HCO(a) → CO(a) + H(a) on the Ni(111) facet by rev-vdW-DF2 => d$_{TS}$(C-H), breaking bond 1.17 Å, rigid-slab imaginary frequency at the first-order saddle point, given as a positive number 273 cm⁻¹, net Bader charge of the adsorbate at the transition state -0.47 e, change in forward activation energy on including zero-point energy -0.07 eV
the (50-51)[1-210] symmetric tilt grain boundary in hcp Ru by r²SCAN (remark: not checked against measurements) => work of separation from the relaxed surface energies of the pristine crystal 5.06 J/m², bulk W$_{sep}$ on the GB planes 6.75 J/m²